Crystal; Case; Functional; Remark; XPS chemical shift of Zr 3d5/2 from the substrate component [eV]
hydroxylated monoclinic ZrO2(-111), with 4.5 bridging OH per nm²; "Zr atom (in C9H17N2Zr; bonded to 2 N and 5 C, and to 2 O of the surface) of the adsorbed product of the step O-H* + ZrCp(NMe2)3 → O-Zr(C5H5)(NMe2)2* + HNMe2, coverage 0.75 per nm²"; PBEsol ΔSCF on r2SCAN+rVV10 geometries; "its lab check passed, but had no case like this; the product may have lower forms; less sure for a transition metal in a compound"; -0.37